r2SCAN run on intermetallic Ca5YIn6 (space group Immm, #71) finished: minimum Y–In interatomic distance = 3.25 angstrom, minimum Ca–In interatomic distance = 3.29 angstrom
r2SCAN run on intermetallic ZrNi9Sn2 (space group P4/mmm, #123) finished: Zr 4d partial density of states at the Fermi level per eV per Zr atom = 0.11, Ni 3d partial density of states at the Fermi level per eV per Ni atom = 0.33, Sn 5s partial density of states at the Fermi level per eV per Sn atom = 0.028, Sn 5p partial density of states at the Fermi level per eV per Sn atom = 0.17
r2SCAN run on yttrium nickel zinc germanide (Y2Ni3ZnGe4) (space group P-4m2, #115) finished: atomic volume = 16.2 A^3/atom
r2SCAN+rVV10 run on potassium thallium tin bromide (KTl2SnBr6) (space group P2_1/c, #14) finished: mean Bader effective charge Q_B of K = 0.84 e, mean Bader effective charge Q_B of Tl = 0.70 e, mean Bader effective charge Q_B of Sn = 1.46 e, mean Bader effective charge Q_B of Br = -0.62 e
r2SCAN run on Sc6Ru5Sn (space group Immm) finished: Sc 3d partial density of states at the Fermi level per eV per Sc atom = 0.21, Ru 4d partial density of states at the Fermi level per eV per Ru atom = 0.23, Sn 5s partial density of states at the Fermi level per eV per Sn atom = 0.036, Sn 5p partial density of states at the Fermi level per eV per Sn atom = 0.30
r2SCAN run on Sc4C2S (space group Cmcm, #63) finished: maximum ρλ over the transport axes = 64.7 ×10⁻¹⁶ Ω m²
r2SCAN run on Y6Ge3SeS2 (space group C2/m, #12) finished: mean Bader effective charge Q_B of Y = 1.77 e, mean Bader effective charge Q_B of Ge = -2.03 e, mean Bader effective charge Q_B of Se = -1.47 e, mean Bader effective charge Q_B of S = -1.53 e
r2SCAN run on strontium copper phosphide (SrCu3P2) (space group C2/m, #12) finished: mean Bader effective charge Q_B of Sr = 1.39 e, mean Bader effective charge Q_B of Cu = 0.17 e, mean Bader effective charge Q_B of P = -0.95 e
r2SCAN run on CaCuP2O7 (space group P-1) finished: single-crystal elastic constant C24 = -12.6 GPa, single-crystal elastic constant C25 = 28.3 GPa, single-crystal elastic constant C26 = 17.6 GPa, single-crystal elastic constant C34 = -7.4 GPa, single-crystal elastic constant C35 = 0.3 GPa, single-crystal elastic constant C36 = -7.0 GPa
r2SCAN+rVV10 run on Y5Si2Sb2 (space group Cmce, #64) finished: formation energy per atom = -1.09 eV/atom
r2SCAN+rVV10 run on Rb2PbGeI6 (space group Fm-3m, #225) finished: effective mass of electrons = 0.18 m₀
r2SCAN run on YMg3Pt12 (space group P4/mmm) finished: imaginary dielectric function ε_2 (interband only) at 3 eV = 13, imaginary dielectric function ε_2 (interband only) at 5 eV = 6.3
r2SCAN run on intermetallic Zr6IrZn (space group R-3, #148) finished: d_NN(Zr–Zr) = 2.70 angstrom, minimum Zr–Ir interatomic distance = 2.82 angstrom, minimum Zr–Zn interatomic distance = 3.02 angstrom
r2SCAN run on intermetallic CrFe4 (space group Fmmm, #69) finished: EFG V_zz (Cr) = -0.78 ×10²¹ V/m², η_Q(Cr) = 0.63, Cr NQCC (absolute value) = 2.84 MHz, highest NQR transition frequency for Cr = 1.51 MHz
r2SCAN run on strontium gallium silicide (Sr3Ga4Si2) (space group C2/m, #12) finished: plasma energy ħω_p = 3.02 eV, Fermi velocity v_F (rms) = 5.45 ×10⁵ m/s, ρ_0λ product = 30.7 ×10⁻¹⁶ Ω m², lowest Drude plasma frequency = 2.63 eV, plasma frequency along the direction where it is highest = 3.43 eV, resistivity × MFP along the best axis = 23.5 ×10⁻¹⁶ Ω m²
r2SCAN run on intermetallic NbV5Rh2 (space group P-4m2, #115) finished: electronic DOS at the Fermi energy = 0.55 per eV per atom